| compound | theory | surface energy per unit area [J m⁻²] | clearing chemical potential [eV] | average surface stress τ_avg [N/m] | distance to the nearest phase boundary [eV] | energy of the segregated relative to the unsegregated state [eV] |
|---|---|---|---|---|---|---|
| bismuth in the (001) face of silicon with the chlorine chemical potential set to Δμ = −0.45 eV | VASP (PBE) | 0.808 | -0.867 | 0.196 | 0.42 | -2.19 |
| Ge in Si(001) under −3.7% strain exposed to H at Δμ_H = −0.12 eV | VASP (PBE) | 0.340 | -0.905 | 0.858 | 0.056 | -0.0333 |